Calculated properties

When olivine-type NaYbGeO4 is calculated with r²SCAN, the electron mass (along b) is 17 m_e. We ran r2SCAN+U+rVV10 on MoF5 [C2/m] and found that its elastic constant (C44) is 13.4 GPa, its elastic constant (C55) is 11.6 GPa, its elastic constant (C66) is 17.9 GPa, its elastic constant (C15) is -3.2 GPa, its elastic constant (C25) is 1.1 GPa and its elastic constant (C35) is -6.1 GPa.